Computed values

Crystal; Symmetry; Theory; Bulk modulus B [GPa]
ordered In0.75Ga0.25Te; P3m1, no. 156; PBE+D3(BJ); 24